Calculated properties

Calculations on CoWO₇Se in Pmn2₁ with r²SCAN+U+rVV10 yield a computed electronic band gap of 3.08 eV.
With DFT-r2SCAN, we obtain for TlBiO4 in P21/c an enthalpy of formation of -0.84 eV per atom.
With DFT-r2SCAN, we obtain for the (010) Ni₂Fe₄Y₉ surface in P1̄ a work function Φ of 3.27 eV.
Calculations on RuCaO₄ in P1̄ with DFT-r2SCAN yield a volume per atom of 12.8 Å3/atom.
With DFT-r2SCAN, we obtain for Sn₃Mg₂O₈ in P6₃mc a volume per atom of 12.1 Å3/atom.
In the lab, MgSiO3 (enstatite, Pbca) shows a formation enthalpy of -1549 kJ/mol (298 K). With DFT-r2SCAN, we obtain for MgSiO₃ in P1̄ an enthalpy of formation of -2.94 eV per atom.
With DFT-r2SCAN, we obtain for HfLa₂O₅ in Pnma a net spin moment of 0.00 μ_B/atom.
With r²SCAN+U, we obtain for NiY₃O₆ in P1̄ a volume per atom of 12.9 Å3/atom.
Calculations on the (101̄4) Co₃Cu₃Se₈ surface in R3̄m (spin polarisation off) with DFT-r2SCAN yield a γ_surf of 0.72 J m⁻².
Calculations on Ru₂ZrO₆ in Pmn2₁ with DFT-r2SCAN yield a largest site-resolved magnetic moment of 1.00 Bohr magnetons, a μ0M of 0.00 T and a Fermi-level spin polarization magnitude of 0.00 %.
Calculations on Ru₃As₂ in P2/m with r²SCAN+rVV10 yield a net spin moment of 0.00 μ_B/atom.
Experimentally, Co2B (I4/mcm) has a density of 8100 kg/m³. With DFT-r2SCAN, we obtain for Co2B in P6222 a density ρ of 8.29 g cm⁻³, an E_hull (compound itself excluded from the hull) of 9 meV atom⁻¹, an atomisation energy per atom of 5.40 eV per atom and an electronic DOS g(EF) of 0.71 per eV per atom.
With DFT-HSE06, we obtain for KFeTe2 in I-42d a computed electronic band gap of 1.29 eV.
Calculations on AlGa₂Ho₄Si₂ in Cmcm with DFT-r2SCAN yield a volume per atom of 21.7 Å3/atom.
Calculations on the (312) AlZnRu₄CrMo surface in P4/mmm with DFT-PBEsol yield a work function Φ of 4.48 eV.
Calculations on WNiCu₂S₅ in P3̄m1 with r²SCAN+rVV10 (remark: the magnetic order is undecided) yield a largest site-resolved magnetic moment of 0.87 Bohr magnetons, a μ0M of 0.04 T, a Fermi-level spin polarization magnitude of 36 % and a FM stabilisation energy against the most favourable competing order of 0.0 meV per magnetic atom.
Calculations on Mn2NiCu2Al in C2/m with DFT-r2SCAN yield a modulus of rigidity of 83 GPa and a modulus of elasticity in tension of 204 GPa.
Calculations on Sc2(SeO3)3 in P63/m with r²SCAN+rVV10 yield a computed electronic band gap of 4.55 eV.
Calculations on TiNi₂BaO₆ in I4/mcm with r²SCAN+U (remark: the magnetic order is undecided) yield a net spin moment of 0.20 μ_B/atom.
With DFT-r2SCAN, we obtain for Cu₂Mn in Cmme a density ρ of 8.09 g cm⁻³, an E_hull (compound itself excluded from the hull) of 45 meV atom⁻¹, an atomisation energy per atom of 3.69 eV per atom and an electronic DOS g(EF) of 0.36 per eV per atom.
Calculations on TaRuNiTe₂ in Pnma with r²SCAN+rVV10 yield a density ρ of 9.81 g cm⁻³, an E_hull (compound itself excluded from the hull) of 66 meV atom⁻¹, an atomisation energy per atom of 5.33 eV per atom and an electronic DOS g(EF) of 0.52 per eV per atom.
Calculations on SnAl₂ZnO₆ in P1 with r²SCAN+rVV10 yield an enthalpy of formation of -2.58 eV per atom.
Calculations on WScP₂ in P6₃mc with r²SCAN+rVV10 yield a net spin moment of 0.00 μ_B/atom.
Calculations on AlCo₈Si₄ in R3̄m with DFT-PBEsol yield a largest site-resolved magnetic moment of 1.45 Bohr magnetons, a μ0M of 0.53 T, a Fermi-level spin polarization magnitude of 35 % and a FM stabilisation energy against the most favourable competing order of 5 meV per magnetic atom.
Calculations on SnNiCaN₂ in C2/m with DFT-r2SCAN yield a computed electronic band gap of 0.00 eV.
With r²SCAN+U, we obtain for BaMgVF6 in P21 a net spin moment of 0.00 μ_B/atom.
With G0W0's levels and their symmetry (from r²SCAN, with HSE06's spin-orbit coupling), we obtain for InSn2Sb in Pmmn (start: r²SCAN) a classification margin from one-shot GW of 0.52 eV and a signed inversion gap at the G0W0 level (negative when bands are inverted) of -0.52 eV.
With r²SCAN+rVV10, we obtain for PbCdAs₈ in P1̄ a net spin moment of 0.00 μ_B/atom.
Calculations on OsCrO₄ in P2₁2₁2 with DFT-r2SCAN yield a largest site-resolved magnetic moment of 2.27 Bohr magnetons, a μ0M of 0.00 T and a FM stabilisation energy against the most favourable competing order of -103 meV per magnetic atom.
With DFT-r2SCAN, we obtain for InMn₆Sb in P6̄m2 a bulk modulus B of 68 GPa.
Calculations on BaInAlSi in Pmn21 with DFT-r2SCAN yield an E_hull (compound itself excluded from the hull) of 61 meV atom⁻¹, an atomisation energy per atom of 3.59 eV per atom and an electronic DOS g(EF) of 0.13 per eV per atom.
With DFT-r2SCAN, we obtain for SrCdFe2O6 in R32 a modulus of rigidity of 64 GPa and a modulus of elasticity in tension of 172 GPa.